tetragonal Mg5S2Te3 in I-4m2, sheared by +5.4% between the [110] and [001] axes | r²SCAN | ε_s: 7.3
tetragonal CrNi2PtN in P4/mmm | HSE06 (remark: doubtful: the cell and its end members may not have kept one structure) | alloy formation enthalpy from the Pm-3m parent compounds Ni3PtN and Cr3PtN: -398.0 meV per atom
orthorhombic B4PAsSb2 in Amm2, +0.75% isotropic strain within the (010) plane | vdW-DF3-opt2 | E_strain: 1.578 meV per atom | average in-plane normal stress (+ tensile, − compressive): 2.224 GPa
orthorhombic Sr2Cd3O5 in Immm | PET-OMat-S (machine-learned potential) (remark: without LO-TO splitting) | top zone-centre optical mode: 563 cm⁻¹